Calculated properties

DFT-PBEsol run on Ti2CN (R-3m, rhombohedral) finished: resistivity at 300 K = 12.1 μΩ cm